Calculated properties

[rev-vdW-DF2] pristine Al(111), ordered monolayer of the alcohol C4H10O (R-OH → RO* + ½ H2, R = butyl), surface density 3.63 molecules per nm², 1 in each cell (remark: this kind of calculation missed its lab check; such tilts were far too large): tail tilt angle θ from the surface normal = 57 °
[ωB97M(2) with measured sublimation enthalpies] reaction Rh(EtCp)(cod)(g) + 9/2 CH3OH(g) → Rh(s) + 15/2 C2H4(g) + 9/2 HCHO(g), cod: 1,5-cyclooctadiene (remark: the same calculation in ωB97M-V missed its lab check): enthalpy change of the reaction at 298 K = 7.41 eV
[LAK on r2SCAN geometries] am-InGaZnO4, O atom (bonded to 1 In and 3 Zn; 2.71 Å from the defect) at an O vacancy with one H 2.2 Å away (charge -1; as H on metal; the missing O was bonded to 1 Ga and 2 Zn; the metals nearest to the vacant site are Zn at 1.6 Å, Ga at 1.7 Å, Zn at 1.7 Å, Zn at 2.7 Å and Zn at 3.3 Å) (remark: such values missed their lab check; a learned potential made the glass; it may ionize in a larger cell; metals trap two of the electrons, and in HSE06 such forms are almost never as stable as charge +1; the sign means little, as η is near 1): ¹⁷O quadrupole coupling C_Q (eQV_zz/h) = 1.78 MHz
[PBEsol] Si0.5Ge0.5(100)-(2×1) with the single dangling bond of every dimer atom passivated by H, band of the bend of SiH bonded to three Ge (mixed with the bend of SiH bonded to two Ge and Si; 2 modes per cell) at the reacting site before the step Si-H* + Hf(NMe2)4 → Si-Hf(NMe2)3* + HNMe2, A_cell = 1.2 nm² (remark: not checked against measurements; one random arrangement of the alloy): infrared band strength per cell for out-of-plane polarisation = 0.1 km/mol
[r²SCAN] InGaZnO4 in the R3m structure with 25% Ti occupancy of the Zn positions (dopant density 3.1×10²¹ cm⁻³), crystal with separate Ga and Zn layers, neutral dopants in a periodic supercell, undoped r2SCAN lattice parameters, C_s site symmetry, without SOC (remark: not checked against measurements; another form is close in energy, and other methods may prefer it): total magnetic moment per dopant = 1 Bohr magnetons, site-projected magnetic moment of Ti = 0.86 Bohr magnetons, spin magnetic moment on the atoms coordinating Ti = -0.02 Bohr magnetons
[BEEF-vdW on rev-vdW-DF2 geometries] clean wz-ZnO(10-10) surface, ordered monolayer of the phosphonic acid C6H6F9O3P (R-PO(OH)2 → RPO3H* + H*, R = 1H,1H,2H,2H-perfluorohexyl, H* on a surface anion), surface density 2.39 molecules per nm², 2 in each cell (remark: not checked against measurements): reaction energy per molecule relative to the uncoated surface and gas-phase molecules (negative = favorable) = -3.43 eV
[rev-vdW-DF2//r2SCAN+rVV10] fluorinated alpha-Al2O3(0001), 10.2 F/nm², ligand transfer F* + B(CH3)3 → CH3* + BF(CH3)2, which hands CH3 to a top Al atom (originally bonded to 2 O and 2 F), A = 1.37 nm² per surface cell (remark: r2SCAN+rVV10 missed its lab check on barriers; the starting site has a lower form): energy barrier from the adsorbed state = 0.37 eV, ΔE_TS (relative to the separated reactants) = 0.13 eV, reverse activation barrier relative to the adsorbed products = 0.23 eV
[rev-vdW-DF2//r2SCAN+rVV10] bare Co(0001) surface, reaction OH* → O* + H* (ligand's decomposition on a metal; following H2O → OH* + H), lateral cell area of 0.84 nm² (remark: not checked against measurements): ΔE_rxn = -0.14 eV
[r2SCAN on r2SCAN+rVV10 geometries] clean (110)-oriented InP surface, surface In atom (bonded to 3 P, and to F of the adsorbate; 0.3 Å below the adsorbate-free surface's top heavy atom) beside the adsorbed product of the step WF6 → WF5* + F*, θ = 0.68 nm⁻² (remark: the product may have lower forms): Bader atomic charge q(In) in the electronic ground state = 1.21 e, net Bader charge of the core-ionized indium atom, core-hole charge included = 1.41 e
[rev-vdW-DF2] the reaction Ir(cyclo[C(CH2)CHCHCHCH])(cod)* → Ir(cod)* + cyclo[C(CH2)CHCHCHCH]* on Ir(100), cod: 1,5-cyclooctadiene (remark: this method missed its lab check; an adsorbate's ring lies on the surface, and has nearly left its metal): activation energy from the adsorbed reactant = 0.52 eV
[LAK with a full core hole on r2SCAN geometries] gallium zinc oxide (amorphous, 5 Ga per 1 Zn), O atom (of a hydroxyl; neighbours Ga at 1.88 Å (which has 4 O), Ga at 1.91 Å (5 O); H at 0.997 Å; 1.0 Å from the defect) at interstitial H (charge +1; as a hydroxyl; nearest metals Ga at 2.5 Å, Ga at 2.6 Å, Ga at 2.6 Å, Ga at 2.7 Å and Ga at 3.3 Å), 1 eV broadening, energies calibrated against the measured ZnO peak (remark: not checked against measurements; a learned potential made the glass; includes a lasting rearrangement of the glass): oxygen K-edge photoabsorption cross section at peak 1 of 2 = 0.77 Mb, oxygen K-edge photoabsorption cross section at peak 2 of 2 = 1.37 Mb
[HSE06] HfSiO4 (I41/amd), La on Hf's site next to interstitial H, charge +1, spin 1/2, about C1 symmetry, nucleus: La with 8 O at 2.24 to 2.50 Å and 1 H at 2.64 Å, part of the defect, 4.79 Å from the atom with the most spin (remark: the defect's images may have set the spin's place): net unpaired spin inside the atomic Voronoi polyhedron = 0.004 electrons, local s-channel spin population (PAW-sphere projection) = 0.001 electrons, spin-up minus spin-down p occupation in the atom's PAW sphere = 0.003 electrons
[RPBE-D3//r2SCAN+rVV10] SiH2I2 on rutile TiO2(110) with a fluorinated surface of 5.2 terminal and 5.2 bridging F per nm², coverage 0.87 per nm², reacted: split into SiHF2I (with F2 from the surface, unbound) and HI (unbound), 1 Si-H and 1 I-Si bonds opened and 1 I-H bond formed (remark: not checked against measurements; electrons probably enter the slab's conduction band, so it's sensitive to the cell and method; depends on the slab's thickness; the surface is metastable, as it has a lower form; other products may be lower): reactive chemisorption energy, gas-phase reference (negative = exothermic) = -1.94 eV
[r2SCAN+rVV10] low-cristobalite SiO2 (101) facet terminated by single silanols at 4.9/nm², C atom (in C4H12NO3Si; bonded to 3 H and C; one of 2 alike) of the adsorbed product of the step O-SiH2(NEt2)* + O3 → O-SiH(NEt2)(OOOH)* (earlier: SiH2(NEt2)2 binds at O-H and loses NEt2 as HNEt2), θ = 0.61 nm⁻² (remark: the product may have lower forms): internuclear distance of the carbon-hydrogen bond = 1.09 angstrom, C-C bond distance = 1.52 angstrom, height above the topmost non-hydrogen atom of the adsorbate-free surface = 1.6 angstrom
[PBEsol] Pt (platinum) (Fm-3m, #225), type A step (close-packed edge, {100}-type riser) between (111) terraces, vicinal (112), 6.4 Å terraces, step height 1 ML, no reconstruction, Pt site with CN = 7 for r_cut = 3.32 Å: atomic shift from the bulk-truncated position perpendicular to the vicinal plane (positive toward the vacuum) = -0.21 angstrom, average change from bulk in the lengths of bonds to neighboring atoms = -2.4 %, centre of the occupied d band (ε_d − E_F) = -2.65 eV
[HSE06//r2SCAN+rVV10] Ge(110):H (one H per top Ge atom) after 6.6 nm⁻² of the H is displaced by Br, removal of one surface atom as GeBr4(g), A = 1.36 nm² per surface cell (remark: not checked against measurements; an upper bound): minimum removal energy over the sites sampled, any ligands coming from the surface = 2.23 eV
[RPBE on rescaled r2SCAN geometries] Pd2Al3 (P-3m1, #164), freestanding [10-10]-oriented nanowire, 0.44 nm in diameter,, Al4Pd3 per period, 7 atoms in total (remark: partly reconstructed from the ideal cut; run without spin, though it may be magnetic): g(E_F), electronic density of states per atom at the Fermi level = 0.621 states/(eV atom)
[LC-ωPBE-D3(BJ)/SMD//B3LYP-D4] aqueous GaF2(H2O)-OGa(OH)2(H2O) + HF + H3O⁺ reaction (Ga–O cleavage, Ga2O3 cluster model), 3 additional explicit water molecules, 1 M preassociated etchant, incoming ligand binds to the metal first (remark: this method missed its lab check; the metal has fewer neighbors than in many solids, so may react far more easily than its film; the metal may hold too few waters; ωB97M-V's barriers on metals are below measured ones; forms with a further bridge, which can be much lower, were left out): largest free energy barrier at 25 °C measured from the reactants or any preceding minimum = 46.4 kJ mol⁻¹, log10(k_Eyring/s⁻¹) per bond at 25 °C with 1 mol/L pre-associated etchant = 4.7
[PBEsol on r2SCAN geometries] InN (indium mononitride) (P63mc, #186), B solute atom at an In lattice site near the I1 SF on (0001), in the q = 0 charge state (remark: not checked against measurements; a lower structure may be missing): segregation energy at the site closest to the fault plane (negative = bound) = -0.156 eV, ΔE_seg at the r2SCAN-preferred site near the fault (not the lowest-energy site in the present method), negative if bound = -0.008 eV
[optB88-vdW on rev-vdW-DF2 geometries] 4H-SiC(0001), with one OH on each top Si atom, ordered monolayer of the silanetriol C11H24O3Si (O-H* + R-Si(OH)3 → O-Si(OH)2R* + H2O, R = undec-10-enyl), 3.49 molecules per nm², 2 per cell (remark: this kind of calculation missed its lab check; on the hexagonally stacked one of this polytype's two terraces; such changes were mostly too negative; the silanes aren't cross-linked; the uncoated slab has two close forms, which differ in work function): ΔΦ (vacuum level shift, no band bending) = 1.03 eV
[r2SCAN with semicore states] a-InGaZnO (In:Ga:Zn = 4:1:1), Zn atom (bonded to 4 O at 1.93 to 1.99 Å), quenched structure 7, no defects (remark: such values missed their lab check; a learned potential made the glass; the sign means little, as η is near 1): zinc-67 quadrupolar coupling C_Q = -16.1 MHz
[r2SCAN on HSE06 geometries] wurtzite GaN (P63mc), Fe on Ga's site next to Zn on Ga's site, charge 0, spin 2, about C1 symmetry, nucleus: Ga with 4 N at 1.94 to 1.98 Å, 3.2 Å from the atom with the most spin: ⁶⁹Ga quadrupole coupling constant = 11.5 MHz, net unpaired spin inside the atomic Voronoi polyhedron = 0.012 electrons
[G0W0@ωB97X-D3(BJ)//ωB97X-D3(BJ)] gaseous Ru(acac)2(CO)2, name: bis(acetylacetonato)dicarbonylruthenium (remark: not checked against measurements): binding energy of occupied level 1, counted from the highest, with levels of like energy grouped = 8.0 eV, binding energy of occupied level 2, counted from the highest, with levels of like energy grouped = 8.4 eV, binding energy of occupied level 3, counted from the highest, with levels of like energy grouped = 8.8 eV, binding energy of occupied level 4, counted from the highest, with levels of like energy grouped = 9.6 eV, binding energy of occupied level 5, counted from the highest, with levels of like energy grouped = 9.8 eV, binding energy of occupied level 6, counted from the highest, with levels of like energy grouped = 10.3 eV
[r2SCAN+rVV10] bare Ru(0001) surface, band of the C-H stretch of CH3 bonded to N (the lower in wavenumber of 2 such; 2 modes per cell) at the reacting site before the step NMe2* → MeN=CH2* + H* (earlier: NMe2 is adsorbed alone), A_cell = 1.0 nm² (remark: such values missed their lab check in r2SCAN+rVV10): harmonic band position averaged over modes with intensities as weights = 2789 cm-1, Morse-corrected vibrational frequency = 2624 cm-1, harmonic vibrational frequency upon H-to-D isotopic substitution = 2029 cm-1